crystal & symmetry & case & functional & remark & H$_{2}$O dissociation barrier starting from the gas-phase molecule, with energies and relaxed structures from a machine-learned interatomic potential [eV] \\
\hline
Sn$_{4}$Os$_{3}$O$_{14}$ & Cmmm, no. 65 & (100)-oriented surface & PET-MAD, on structures that it relaxed and DFT didn't & on (100), with the saddle 0.50 eV below the gas & 0.00 \\